First-principles data

r2SCAN meta-GGA gives N7 Ti8 (P3̄m1) an energy of formation of -1.86 eV per atom. r2SCAN meta-GGA gives Mg1 Ni1 Sc2 (F4̄3m) an energy of formation of -0.02 eV per atom. r2SCAN meta-GGA gives N4 Sc5 Zr1 (C2/m) an energy of formation of -1.71 eV per atom. r2SCAN meta-GGA gives Al4 Cu3 Si4 (Ibam) an energy of formation of 0.05 eV per atom. r2SCAN meta-GGA gives Bi2 S1 Se2 (R3̄m) an energy of formation of -0.43 eV per atom. HSE06+D3 predicts that As2 Ba1 Cd1 Mg1 (Cmme) has an energy of formation of -0.93 eV per atom. vdW-DF-cx gives ScBr2F (Immm) an energy of formation of -2.50 eV per atom. r2SCAN+rVV10 predicts that B10 C10 Cu4 I5 Li1 N10 (Pm) has an energy of formation of -0.78 eV per atom.